Simulation summary

[DFT (r2SCAN)] orthorhombic BaAuInSn₂ in Imm2: permittivity at 633 nm (ε1) = 0.69, permittivity at 633 nm (ε2) = 23
[r²SCAN+U] NaMoO(PO4) in C2/c: quadrupole coupling size (Mo) = 9.00 MHz, highest NQR line (Mo) = 2.57 MHz, field gradient Vzz (P) = -0.42 ×10²¹ V/m², field gradient's asymmetry (P) = 0.68
[DFT (r2SCAN)] trigonal K₃AcOs₂O₉ in P-3m1: nearest neighbours (Os–O) = 1.86 Å, nearest neighbours (Ac–O) = 2.43 Å, nearest neighbours (K–O) = 2.81 Å
[r²SCAN+rVV10] monoclinic C₄H₈N₁₀O₆ in P2₁/c: electrons per atom (filled shells, N 2p) = 3.0, band centre from the valence band top (filled shells, N 2p) = -5.32 eV